Simulation summary

compound & case & functional & remark & result \\
\hline
CoH(PF$_{3}$)$_{2}$(a) → CoH(PF$_{3}$)(a) + PF$_{3}$(a), CoSi$_{2}$(110), Co/Si termination & - & rev-vdW-DF2 & this method puts whole depositions too far uphill & reaction energy relative to isolated adsorbed species, without coadsorbate interactions -0.86 eV \\
the reaction Al(CH3)3* + CuCl* → Al(CH3)3Cl* + Cu* on Al/Cu-terminated η2-CuAl(001) (axes b < c < a) & - & r2SCAN+rVV10//rev-vdW-DF2 & this method puts whole depositions too far uphill & reaction energy relative to isolated adsorbed species, without coadsorbate interactions 0.76 eV \\
silicon (100) surface in the 2×1 reconstruction with one fluorine atom at each end of every dimer & etch step (*Si)2(*SiF)SiF + NF3(g) → (*Si)(*SiF)SiF2 + *Si(NF2) (NF3 breaking the Si-Si back bond), 1.18 nm² cell & RPBE//r2SCAN+rVV10 & not checked against measurements; other bonds change too & reaction energy from separated reactants to product -0.66 eV \\
cyclo[CH(O)CHCH$_{2}$CH$_{2}$CHCH]* → chd* + O* on Rh(100) & chd: 1,3-cyclohexadiene & RPBE//rev-vdW-DF2 & not checked against measurements & reaction energy relative to isolated adsorbed species, without coadsorbate interactions -0.59 eV \\
α-cristobalite SiO$_{2}$(101) with 4.9 Q3 silanols (single Si-OH) per nm² & reaction O-La(C5H5)2* + O3 → O-La(C5H5)(C5H5O3)* (oxidant's insertion; following O-H* + LaCp3 → O-La(C5H5)2* + CpH; the grafted La is bonded to two O and two OH of the surface), 1.63 nm² cell & RPBE//r2SCAN+rVV10 & not checked against measurements; other bonds change too & reaction energy relative to the separated reactants -0.08 eV \\
the reaction HfHCp(NH)* → HfCp(NH)* + H* on Hf/N-terminated HfN(100) & - & optB88-vdW//rev-vdW-DF2 & this method puts whole depositions too far uphill & reaction energy relative to isolated adsorbed species, without coadsorbate interactions 0.69 eV \\
SiH$_{3}$N(CH$_{3}$)$_{2}$* dissociation into SiH$_{2}$N(CH$_{3}$)$_{2}$* + H* on ScSi(010) (Sc/Si termination, c < a < b setting) & - & optB88-vdW//rev-vdW-DF2 & not checked against measurements & reaction energy relative to isolated adsorbed species, without coadsorbate interactions -0.26 eV \\
reaction Mo(N(CH3)2)2* → Mo(N(CH3)2)* + N(CH3)2* on Mo/Si-terminated tetragonal MoSi2(110) & - & optB88-vdW//rev-vdW-DF2 & this method puts whole depositions too far uphill & reaction energy relative to isolated adsorbed species, without coadsorbate interactions 0.95 eV \\
amorphous La2Si2O7 & reaction La-O + HCl → La-Cl + H-O of one molecule with one La-O bond, at one 2.51 Å bond picked as typical, with the attacked La bonded to 7 O, and the leaving O to 1 Si and 2 La at angles of 97° and 136° to the bond & PBE0-D3(BJ) on r2SCAN+rVV10 geometries & the same calculation in r2SCAN+rVV10 missed its lab check on reaction energies; a learned potential made the glass; other bonds change too; the search is unsure in glasses with a metal; the molecule falls apart with no barrier; the attacked bond doesn't fully break; includes a lasting rearrangement of the glass & reaction energy relative to the gas-phase molecule and the pristine glass (negative = exothermic) 0.02 eV \\
CH$_{3}$OH(ads) → CH$_{3}$O(ads) + H(ads) on MeCp-covered Ir(111) (1.9 MeCp/nm²) & 1.61 nm² cell & optB88-vdW//rev-vdW-DF2 & not checked against measurements & reaction energy relative to isolated adsorbed species, without coadsorbate interactions 0.07 eV \\
amorphous-phase La$_{2}$O$_{3}$ & reaction La-O + H2 → La-H + H-O of one molecule with one La-O bond, mean over 3 typical bonds & r2SCAN on r2SCAN+rVV10 geometries & the same calculation in r2SCAN+rVV10 missed its lab check on reaction energies; a learned potential made the glass; the search is unsure in glasses with a metal; many such bonds gave no path; at some sites the attacked bond doesn't fully break; the product is barely a minimum; at some sites it includes a lasting rearrangement of the glass & reaction energy relative to the gas-phase molecule and the pristine glass (negative = exothermic) 0.71 eV \\
splitting of surface-bound CH$_{3}$CCH into surface-bound CH$_{3}$CC and H on the Al/Ni-terminated (110) face of NiAl already carrying 5.3 Al(CH$_{3}$) adsorbates per square nanometer & 0.94 nm² cell & r2SCAN+rVV10//rev-vdW-DF2 & not checked against measurements & reaction energy relative to isolated adsorbed species, without coadsorbate interactions 0.31 eV \\
the reaction Si3H8* → SiH3SiH2* + SiH3* on Co/Si-terminated CoSi(100) precovered with 0.6 iPr-dad per nm² & 1.56 nm² cell, iPr-dad: 1,4-diisopropyl-1,4-diazabutadiene & optB88-vdW//rev-vdW-DF2 & not checked against measurements; an adsorbate has partly split; an adsorbed state may be short-lived; it may split as it lands & reaction energy relative to isolated adsorbed species, without coadsorbate interactions -0.50 eV \\
reaction Co(EtCp)2* → Co(EtCp)* + (EtCp)* on Co(0001) & - & rev-vdW-DF2 & this method puts whole depositions too far uphill & reaction energy relative to isolated adsorbed species, without coadsorbate interactions -1.31 eV \\
the reaction SiF2CH3* → CH3* + SiF2* on Pt(111) & - & optB88-vdW//rev-vdW-DF2 & not checked against measurements & reaction energy relative to isolated adsorbed species, without coadsorbate interactions -0.32 eV \\
the reaction HCOOH* → HCOO* + H* on Ru(10-15) precovered with 5.9 C2H5 per nm² & 1.35 nm² cell & RPBE//rev-vdW-DF2 & not checked against measurements; the layer rearranges into a higher form than its reference, and a lower one may exist; the layer rearranges into a lower form than its reference; the layer has a lower arrangement that the search missed; the search may have missed a lower arrangement of the layer & reaction energy relative to isolated adsorbed species, without coadsorbate interactions -0.82 eV \\
N$_{2}$H$_{4}$* dissociation to 2 NH$_{2}$* on the Mo(110) surface covered with 12.5 CO per nm² & 1.12 nm² cell & RPBE//rev-vdW-DF2 & not checked against measurements & reaction energy relative to isolated adsorbed species, without coadsorbate interactions -0.97 eV \\
dissociation of adsorbed SiH$_{2}$Cl$_{2}$ into SiHCl$_{2}$* and H* on Si-terminated TaSi$_{2}$(10$\bar{1}$2) bearing 3.9 N(CH$_{3}$)$_{2}$ per nm² & 1.53 nm² cell & rev-vdW-DF2 & not checked against measurements; an adsorbed state may be short-lived; it may split as it lands; the layer rearranges into a higher form than its reference, and a lower one may exist; the surface itself rearranges & reaction energy relative to isolated adsorbed species, without coadsorbate interactions -0.18 eV \\
the reaction ZrCl4* + SiCl3* → ZrCl3* + SiCl4* on Si-terminated ZrSi2(021) (axes c < a < b) & - & rev-vdW-DF2 & this method puts whole depositions too far uphill & reaction energy relative to isolated adsorbed species, without coadsorbate interactions 1.02 eV \\
(0001) LaF$_{3}$ surface & ligand transfer F* + TiCl4 → Cl* + TiFCl3, which hands Cl to a top La atom (originally bonded to 9 F; already with 2 Cl in place of as many F), 1.33 nm² cell & rev-vdW-DF2//r2SCAN+rVV10 & not checked against measurements; other bonds change too & E$_{rxn}$, isolated reactants to isolated products -0.21 eV; reaction energy before product desorption, relative to the separated reactants -1.27 eV; ΔE$_{des}$ of the gaseous product 1.06 eV \\
ScF3(100) at its fivefold site & ligand transfer F* + BCl3 → Cl* + BFCl2, which hands Cl to a top Sc atom (originally bonded to 5 F; already with 1 Cl in place of as many F), 1.62 nm² cell & r2SCAN+rVV10 & not checked against measurements; other bonds change too & reaction energy before product desorption, relative to the separated reactants -0.66 eV \\
Ta(CH$_{3}$O)$_{5}$* dissociation into Ta(CH$_{3}$O)$_{4}$* + CH$_{3}$O* on the nitrogen-terminated (10$\bar{1}$1) surface of ε-TaN & - & optB88-vdW//rev-vdW-DF2 & this method puts whole depositions too far uphill & reaction energy relative to isolated adsorbed species, without coadsorbate interactions -1.33 eV \\
dissociation of adsorbed Al(CH$_{3}$)$_{3}$ into adsorbed Al(CH$_{3}$)$_{2}$ and CH$_{3}$ on Al-terminated Al$_{3}$Ti(110) with 10.0 preadsorbed Cl atoms per nm² & 1.4 nm² cell & optB88-vdW//rev-vdW-DF2 & this method puts whole depositions too far uphill; the surface itself rearranges; the layer rearranges into a lower form than its reference; an adsorbed state may be short-lived; the layer has a lower arrangement that the search missed; may include a further rebuilding of the surface & reaction energy relative to isolated adsorbed species, without coadsorbate interactions 0.04 eV \\
elementary step CHCHC(ad) → CHC(ad) + CH(ad) on HfSi(210) terminated by Si atoms (axis order b < c < a) & - & r2SCAN+rVV10//rev-vdW-DF2 & not checked against measurements & reaction energy relative to isolated adsorbed species, without coadsorbate interactions 0.64 eV \\
amorphous-phase GeSe & reaction Ge-Ge + H2 → Ge-H + H-Ge of one molecule with one Ge-Ge bond, lowest found in a search over such bonds & r2SCAN+rVV10 & this method missed its lab check on reaction energies; a learned potential made the glass & reaction energy relative to the gas-phase molecule and the pristine glass (negative = exothermic) 0.21 eV \\
Nb(110) with a terrace F coverage of 7.3 nm⁻² & etch step *NbOF + *F → NbOF2(g) (the Nb is an adatom, and takes F from the terrace), 1.23 nm² cell & rev-vdW-DF2//r2SCAN+rVV10 & not checked against measurements; its electronic state is in doubt & ΔE to the adsorbed final state, prior to desorption 0.24 eV \\
GaF$_{3}$(01$\bar{1}$2) surface with one added formula unit of GaF$_{3}$ & ligand transfer F* + Si(CH3)4 → CH3* + SiF(CH3)3, which hands CH3 to the added Ga atom (originally bonded to 6 F), 2.01 nm² cell & r2SCAN+rVV10 & not checked against measurements; a surface atom is also pulled from its site & reaction energy before product desorption, relative to the separated reactants -2.12 eV \\
the reaction Al(N(CH3)2)Br* → Al(N(CH3)2)* + Br* on Al-terminated D023-ZrAl3(110) & - & RPBE//rev-vdW-DF2 & this method puts whole depositions too far uphill & reaction energy relative to isolated adsorbed species, without coadsorbate interactions 0.34 eV \\
elementary step AlH(CH$_{3}$)I* → AlHI* + CH$_{3}$* over Al/Cu-terminated CuAl$_{2}$(101) (θ phase) & - & rev-vdW-DF2 & this method puts whole depositions too far uphill & reaction energy relative to isolated adsorbed species, without coadsorbate interactions 0.25 eV \\
bond scission of adsorbed Al(CH$_{2}$CHCH$_{2}$)(C$_{2}$H$_{5}$)$_{2}$ that gives Al(CH$_{2}$CHCH$_{2}$)(C$_{2}$H$_{5}$)* and C$_{2}$H$_{5}$* on the Al-terminated (10$\bar{1}$1) surface of Ni$_{2}$Al$_{3}$ & - & optB88-vdW//rev-vdW-DF2 & this method puts whole depositions too far uphill & reaction energy relative to isolated adsorbed species, without coadsorbate interactions -0.53 eV \\
MgF2(110) & ligand transfer F* + SOCl2 → Cl* + SOFCl, which hands Cl to a top Mg atom (originally bonded to 5 F), 1.58 nm² cell & r2SCAN+rVV10 & not checked against measurements; the product has a lower form & E$_{rxn}$, isolated reactants to isolated products 1.13 eV; ΔE$_{des}$ of the gaseous product 1.18 eV \\
amorphous-phase ZnSnO$_{3}$ & reaction Zn-O + H2O → Zn-OH + H-O of one molecule with one Zn-O bond, at one 2 Å bond picked for a low transition state, with the attacked Zn bonded to 4 O, and the leaving O to 2 Zn and 1 Sn at angles of 97° and 125° to the bond & PBE0-D3(BJ) on r2SCAN+rVV10 geometries & the same calculation in r2SCAN+rVV10 missed its lab check on reaction energies; a learned potential made the glass; other bonds change too; the search is unsure in glasses with a metal; includes a lasting rearrangement of the glass & reaction energy relative to the gas-phase molecule and the pristine glass (negative = exothermic) 0.14 eV \\